Simulation summary

trigonal Te in P3₂21, -1.5% [11̄00] uniaxial strain; PET-OMat-S+D3(BJ) (machine-learned potential); lowest Γ-point phonon frequency excluding acoustic modes (imaginary reported as negative): 80.20 cm-1
Zr₈C₃N₅ in Cm; WC; calculated VBM–CBM gap: 0.00 eV
Cd3Cu3P4 in P-42m; DFT-PBE; near-Fermi-level density of states (DOS, window half-width ≈ 0.2 eV): 0.519 states/eV per atom
Al₂SbAs in P4̄m2; PET-OMat-S (machine-learned potential); Hill-averaged shear modulus GH: 33.02 GPa; Young's modulus E in the Hill approximation: 83.13 GPa; elastic stiffness constant C11: 107.9 GPa; elastic stiffness constant C12: 22.22 GPa; elastic stiffness constant C13: 42.20 GPa; elastic stiffness constant C33: 88.14 GPa
CaIn2Si2 in P4mm, +1.5% uniaxial strain along [001]; PET-OMat-S (machine-learned potential); energy difference ΔE with respect to the unstrained lattice: 0.828 meV atom⁻¹; uniaxial stress (+ tensile, − compressive): 0.619 GPa
CrOBr, sheet; DFT (r2SCAN); maximum site-projected spin moment: 2.453 μB
NbZrPb₂O₆ in P4/mmm, starting from the P4/mmm structure; SevenNet-0 (machine-learned potential); cell volume per atom: 14.4 Å^3/atom
NiPtTe₂ in R3m, (0001)-plane biaxial strain: -0.8%; DFT-PBEsol; εzz (z normal to the (0001) plane): 1.028 %
CoWP in Pnma; PET-OMat-S (machine-learned potential); cell volume per atom: 12.2 Å^3/atom
LuCaBaAsO₆ in P4₂/mmc, biaxially strained by +2% in the (001) plane, cell otherwise fixed; DFT-PBE (remark: doubtful); harmonic average of the effective mass of holes over crystal directions: 1.328 m_0; energy difference ΔE with respect to the unstrained lattice: 10.51 meV atom⁻¹
Pd₂CoRuSi₈ in P2/m, at p = 2.5 GPa; DFT-PBE; cell volume per atom: 14.8 Å^3/atom
W₂CuLi₂O₈ in P1̄, +1.5% [100] uniaxial strain; DFT-PBE; conduction-band effective mass: 1.25 m_0
PbSi₃CGe₃ in R3m; PET-OMat-S (machine-learned potential); Hill-averaged shear modulus GH: 29.40 GPa; Young's modulus E in the Hill approximation: 77.79 GPa; elastic stiffness constant C11: 117.9 GPa; elastic stiffness constant C12: 61.14 GPa; elastic stiffness constant C13: 46.05 GPa; elastic stiffness constant C33: 117.8 GPa
SnZrBa₂O₆ in P4/mmm; DFT-PBEsol; theoretical density: 6.682 g cm⁻³; mean NN distance: 2.244 angstrom; a-axis lattice constant: 4.175 angstrom; lattice parameter c: 8.279 angstrom; mean distance d_avg of the 6 nearest atoms from the Zr site: 2.087 angstrom
AlPdAg₂ in P3m1, at p = 2.5 GPa; DFT (r2SCAN); a-axis lattice constant: 2.897 angstrom; lattice parameter c: 8.702 angstrom; theoretical density: 9.165 g cm⁻³; mean NN distance: 2.650 angstrom
GeMgSeTe in P6̄m2; rev-vdW-DF2; cell volume per atom: 34.1 Å^3/atom